Ca4Hf3GeO12 [P-1]; r2SCAN; ΔEf: -3.35 eV per atom